Simulation summary

Q: What does LDA give for MgLa₂WO₆ (R-3, no. 148) (+3.6% biaxial strain in the (11-20) plane)?
A: The average DOS within approximately ±0.2 eV of the Fermi level is 0.497 states/eV per atom.

Task: estimate the WC result for BaSrNiAsO₆ (F-43m, no. 216) (+3% uniaxial strain along [001]) (remark: doubtful).
Answer: average DOS within approximately ±0.2 eV of the Fermi level 0.409 states/eV per atom

Q: What does LDA give for Ga₂Al₂N₃As (Cm, no. 8)?
A: The average DOS within approximately ±0.2 eV of the Fermi level is 0.050 states/eV per atom.

Task: estimate the PBEsol result for CuZr (Cmcm).
Answer: average DOS within approximately ±0.2 eV of the Fermi level 0.919 states/eV per atom and energy relative to the Cm phase 5.68 meV per atom

Task: estimate the LDA result for CoAuCuIn (F-43m, no. 216) (-3.6% biaxial strain in the (110) plane, other dimensions held).
Answer: average DOS within approximately ±0.2 eV of the Fermi level 0.647 states/eV per atom, average electron speed at the Fermi level 4.789 10⁵ m/s and strain energy Es 54.75 meV per atom

Q: What does r2SCAN give for NiCu₃ (Pmmm, no. 47) (-3.6% biaxial strain in the (001) plane)?
A: The average DOS within approximately ±0.2 eV of the Fermi level is 0.467 states/eV per atom and the average electron speed at the Fermi level is 5.446 10⁵ m/s.

Q: What does r2SCAN give for HfZrC2 (R-3m) (+3% shear strain between [1-100] and [0001])?
A: The average DOS within approximately ±0.2 eV of the Fermi level is 0.126 states/eV per atom.

Task: estimate the revPBE result for AgInOS (P3m1, no. 156) (at 2 GPa).
Answer: average DOS within approximately ±0.2 eV of the Fermi level 0.416 states/eV per atom and average electron speed at the Fermi level 2.769 10⁵ m/s

Task: estimate the LDA result for NbMoAl6 (P4/mmm) (at 16 GPa).
Answer: average DOS within approximately ±0.2 eV of the Fermi level 0.442 states/eV per atom

Task: estimate the PBEsol+U result for GdPt3 (Pm-3m).
Answer: average DOS within approximately ±0.2 eV of the Fermi level 0.668 states/eV per atom, average electron speed at the Fermi level 4.135 10⁵ m/s, spin polarization P close to the Fermi level -2.24 % and largest on-site spin moment 7.007 μ_B

Q: What does r2SCAN give for GeSiCSn (Cm, no. 8) (+1.5% biaxial strain in the (001) plane, other dimensions held)?
A: The average DOS within approximately ±0.2 eV of the Fermi level is 0.257 states/eV per atom, the strain energy Es is 4.017 meV per atom and the mean in-plane stress (negative in compression) is 2.508 GPa.

Q: What does LDA give for ordered In₀.₅Ga₀.₅Bi (R3m, no. 160)?
A: The average DOS within approximately ±0.2 eV of the Fermi level is 0.112 states/eV per atom.

Task: estimate the PBEsol result for Na5Cd2As3 (I4/mmm).
Answer: average DOS within approximately ±0.2 eV of the Fermi level 0.071 states/eV per atom

Task: estimate the PBE result for MoCoSi (F-43m, no. 216) (-3% biaxial strain in the (001) plane).
Answer: average DOS within approximately ±0.2 eV of the Fermi level 1.529 states/eV per atom, average electron speed at the Fermi level 1.792 10⁵ m/s, largest on-site spin moment 0.000 μ_B, strain energy Es 26.08 meV per atom, mean in-plane stress (negative in compression) -10.02 GPa and spin polarization P close to the Fermi level 45.50 %

Q: What does PBE give for ordered Ta₀.₇₅Nb₀.₂₅C (Cmmm, no. 65)?
A: The average DOS within approximately ±0.2 eV of the Fermi level is 0.325 states/eV per atom.

Task: estimate the PBEsol result for Ni₂AgAl (Fm-3m, no. 225) (on the lattice of Ni2GaAl).
Answer: average DOS within approximately ±0.2 eV of the Fermi level 0.534 states/eV per atom, average electron speed at the Fermi level 5.484 10⁵ m/s and largest on-site spin moment 0.000 μ_B

Q: What does PBEsol give for TiIrO₄ (Cmmm, no. 65) (+0.5% uniaxial strain along [001])?
A: The average DOS within approximately ±0.2 eV of the Fermi level is 0.372 states/eV per atom and the strain energy Es is 0.339 meV per atom.

Q: What does SCAN give for Fe₂RuNi (P2/m, no. 10)?
A: The average DOS within approximately ±0.2 eV of the Fermi level is 0.921 states/eV per atom, the average electron speed at the Fermi level is 2.961 10⁵ m/s, the spin polarization P close to the Fermi level is -23.57 % and the largest on-site spin moment is 2.925 μ_B.

Task: estimate the PBEsol+D3 result for rock-salt InTe (at 2 GPa).
Answer: average DOS within approximately ±0.2 eV of the Fermi level 0.410 states/eV per atom

Task: estimate the PBE result for Zr₄CdAlC₂ (P-6m2, no. 187).
Answer: average DOS within approximately ±0.2 eV of the Fermi level 0.583 states/eV per atom

Task: estimate the LDA result for LuIn₂Bi₂As (P-6m2, no. 187) (at 0.5 GPa).
Answer: average DOS within approximately ±0.2 eV of the Fermi level 0.063 states/eV per atom

Task: estimate the r2SCAN result for PtPdGeSi (Pm, no. 6) (-3% uniaxial strain along [100]).
Answer: average DOS within approximately ±0.2 eV of the Fermi level 0.235 states/eV per atom

Q: What does LDA give for MoReS₃Se (P3m1, no. 156)?
A: The average DOS within approximately ±0.2 eV of the Fermi level is 0.605 states/eV per atom and the largest on-site spin moment is 0.023 μ_B.

Task: estimate the LDA result for CuInSn (Cm, no. 8) (remark: doubtful).
Answer: average DOS within approximately ±0.2 eV of the Fermi level 0.323 states/eV per atom

Q: What does rev-vdW-DF2 give for NbMoSSe3 (P3m1)?
A: The average DOS within approximately ±0.2 eV of the Fermi level is 0.468 states/eV per atom.

Task: estimate the optB88-vdW result for ordered Hf₀.₇₅Ti₀.₂₅N (R-3m, no. 166) (+2% biaxial strain in the (0001) plane).
Answer: average DOS within approximately ±0.2 eV of the Fermi level 0.339 states/eV per atom, strain energy Es 12.70 meV per atom and mean in-plane stress (negative in compression) 8.738 GPa

Q: What does PBE give for silver subfluoride (Ag₂F)?
A: The average DOS within approximately ±0.2 eV of the Fermi level is 0.127 states/eV per atom, the shear modulus (VRH average) is 17.59 GPa, the Hill Young's modulus EH is 49.15 GPa, the elastic modulus C11 is 92.97 GPa, the elastic modulus C12 is 56.25 GPa and the elastic modulus C13 is 70.68 GPa.

Q: What does PBE give for MnCrGa2 (Fm-3m)?
A: The average DOS within approximately ±0.2 eV of the Fermi level is 0.545 states/eV per atom, the average electron speed at the Fermi level is 3.756 10⁵ m/s, the spin polarization P close to the Fermi level is -53.80 % and the largest on-site spin moment is 2.627 μ_B.

Task: estimate the r2SCAN result for YCd3 (Fm-3m) (at 3 GPa).
Answer: average DOS within approximately ±0.2 eV of the Fermi level 0.291 states/eV per atom and average electron speed at the Fermi level 9.180 10⁵ m/s

Task: estimate the r2SCAN result for L12 AgPt₃ (-1.5% uniaxial strain along [001]).
Answer: average DOS within approximately ±0.2 eV of the Fermi level 0.878 states/eV per atom, average electron speed at the Fermi level 4.358 10⁵ m/s, strain energy Es 1.322 meV per atom and longitudinal stress in uniaxial tension (+) or compression (−) -1.630 GPa

Q: What does PBEsol give for ordered Hf₀.₇₅Zr₀.₂₅C (Cmmm, no. 65) (+1.5% uniaxial strain along [100])?
A: The average DOS within approximately ±0.2 eV of the Fermi level is 0.146 states/eV per atom, the strain energy Es is 3.597 meV per atom and the longitudinal stress in uniaxial tension (+) or compression (−) is 6.332 GPa.

Task: estimate the PBEsol result for Co₃NiGe₄ (R3, no. 146) (remark: doubtful: the k-mesh, or the interpolation on it, may be too coarse).
Answer: average DOS within approximately ±0.2 eV of the Fermi level 0.437 states/eV per atom